First-principles data

According to r2SCAN meta-GGA, the 197Au Mössbauer spectrum of Sc3Au2Ga4 [C2/m] has an Au Mössbauer ΔEQ of 3.65 mm/s, a main component Vzz of the EFG tensor at Au of 34.2 ×10²¹ V/m² and a quadrupole asymmetry parameter for gold of 0.17.
At the r²SCAN+rVV10 level, In3SbS2 [Pmn21] shows a square root of the per-axis mean-square displacement (MSD) of In at 0 K of 0.047 Å, a square root of the per-axis mean-square displacement (MSD) of Sb at 0 K of 0.039 Å and a square root of the per-axis mean-square displacement (MSD) of S at 0 K of 0.062 Å.
At the r2SCAN meta-GGA level, MgAuZn [Cmcm] shows a magnitude of CQ(Au) of 85.7 MHz and a position of the highest-frequency peak in the gold NQR spectrum of 48.5 MHz.
According to r²SCAN with HSE06 band edges, Zr_La in La3ONS2 [C2/m] (4i site at (0.39, 0, 0.05)) (remark: further charges may be stable) has a charge-state transition level (+1/0) referenced to the VBM of 2.88 eV.
According to r2SCAN meta-GGA, ScRhAu2 [I4/mmm] has a main component Vzz of the EFG tensor at Au of 3.60 ×10²¹ V/m², a quadrupole asymmetry parameter for gold of 0.00, a magnitude of CQ(Au) of 47.6 MHz and a position of the highest-frequency peak in the gold NQR spectrum of 23.8 MHz.
According to r2SCAN meta-GGA, the 193Ir Mössbauer spectrum of ScTi2NiIr2Al3 [Amm2] has an Ir Mössbauer ΔEQ of 3.59 mm/s, a main component Vzz of the EFG tensor at Ir of 23.0 ×10²¹ V/m² and a quadrupole asymmetry parameter for iridium of 0.26.
At the r²SCAN with spin–orbit coupling level, CoRu4Al5 [P4/mmm] shows a Co orbital moment for magnetization along the a axis of 0.037 μB and a local orbital moment on Co for spin quantisation along the c axis of 0.040 μB.
At the r²SCAN+rVV10 with HSE06 band edges level, R3m GeTe(11-20) on top of I-42d ZnGeP2(110) (remark: this method missed its lab check) shows a valence band offset ΔEv (positive if lower in ZnGeP2) of 0.75 eV.
At the r2SCAN meta-GGA level, Sr2Au6AlSi [R-3m] shows a main component Vzz of the EFG tensor at Au of -20.7 ×10²¹ V/m² and a quadrupole asymmetry parameter for gold of 0.41.
According to r2SCAN meta-GGA, VCrMn2 [Fm-3m] (remark: may be wrong, to judge by measurements) has a magnon stiffness constant D of 10200 meV Å² and an exchange constant A of 74 pJ/m.
According to r²SCAN+rVV10, a Ba(110) coating on Ta2Si(112) has a work of adhesion Wad (at most 2γ_metal) of 0.88 J/m^2.
At the r2SCAN meta-GGA level, Zn2Si2As3P [C2] shows an RMS atomic displacement (As, a axis, 298 K) of 0.082 Å, a √⟨u_b²⟩ of As at 298 K of 0.080 Å, a u_rms,∥c(As, 298 K) of 0.080 Å, an RMS atomic displacement (P, a axis, 298 K) of 0.077 Å, a √⟨u_b²⟩ of P at 298 K of 0.080 Å and a u_rms,∥c(P, 298 K) of 0.081 Å.